r²SCAN run on Nb2GaN (niobium gallium nitride) (P63/mmc) finished: volume-specific absorption cross-section σ_abs/V of a small sphere in H₂O (400–700 nm) = 9.2 μm²/μm³, volume-specific absorption cross-section σ_abs/V of a small sphere in H₂O (700–1350 nm) = 3.5 μm²/μm³
r²SCAN run on Ti5O (titanium oxide) (C2/c) finished: volume-specific absorption cross-section σ_abs/V of a small sphere in H₂O (400–700 nm) = 13 μm²/μm³, volume-specific absorption cross-section σ_abs/V of a small sphere in H₂O (700–1350 nm) = 4.1 μm²/μm³
r²SCAN run on intermetallic La3Zn2Ga4 (C2/m) finished: volume-specific absorption cross-section σ_abs/V of a small sphere in H₂O (400–700 nm) = 17 μm²/μm³, volume-specific absorption cross-section σ_abs/V of a small sphere in H₂O (700–1350 nm) = 7.7 μm²/μm³
r²SCAN run on intermetallic PtZnAl (Cmcm) finished: volume-specific absorption cross-section σ_abs/V of a small sphere in H₂O (400–700 nm) = 21 μm²/μm³, volume-specific absorption cross-section σ_abs/V of a small sphere in H₂O (700–1350 nm) = 4.3 μm²/μm³
r²SCAN run on Zr2NbGe6 (zirconium niobium germanide) (C222) finished: volume-specific absorption cross-section σ_abs/V of a small sphere in H₂O (400–700 nm) = 9.8 μm²/μm³, volume-specific absorption cross-section σ_abs/V of a small sphere in H₂O (700–1350 nm) = 3.8 μm²/μm³
r²SCAN run on intermetallic BaAg5In2 (Immm) finished: volume-specific absorption cross-section σ_abs/V of a small sphere in H₂O (400–700 nm) = 30 μm²/μm³, volume-specific absorption cross-section σ_abs/V of a small sphere in H₂O (700–1350 nm) = 3.8 μm²/μm³
r2SCAN+rVV10 run on La3PTe2 (Immm) finished: volume-specific absorption cross-section σ_abs/V of a small sphere in H₂O (400–700 nm) = 8.5 μm²/μm³, volume-specific absorption cross-section σ_abs/V of a small sphere in H₂O (700–1350 nm) = 22 μm²/μm³
r²SCAN run on intermetallic Sc2PtZn2 (Cmmm) finished: volume-specific absorption cross-section σ_abs/V of a small sphere in H₂O (400–700 nm) = 24 μm²/μm³, volume-specific absorption cross-section σ_abs/V of a small sphere in H₂O (700–1350 nm) = 5.3 μm²/μm³